Calculated properties

At the r2SCAN meta-GGA level, Zn6TiMg (space group P4/mmm) shows an interband ε2 (0.5 eV) of 69, an interband ε2 (0.75 eV) of 42, an interband ε2 (1 eV) of 34, an interband ε2 (1.25 eV) of 33, an interband ε2 (1.5 eV) of 28 and an interband ε2 (2 eV) of 24.
At the r2SCAN meta-GGA level, Au3Pt2La (space group P6/mmm) shows an interband ε2 (0.5 eV) of 78, an interband ε2 (0.75 eV) of 94, an interband ε2 (1 eV) of 58, an interband ε2 (1.25 eV) of 33, an interband ε2 (1.5 eV) of 24 and an interband ε2 (2 eV) of 18.
At the r2SCAN meta-GGA level, AuAgTe2 (space group P4/mmm) shows an interband ε2 (3 eV) of 13 and an interband ε2 (5 eV) of 5.2.
According to r²SCAN+rVV10, ZrScSr2As4 (space group P2/m) has an interband ε2 (0.5 eV) of 17, an interband ε2 (0.75 eV) of 15, an interband ε2 (1 eV) of 11, an interband ε2 (1.25 eV) of 13, an interband ε2 (1.5 eV) of 11 and an interband ε2 (2 eV) of 10.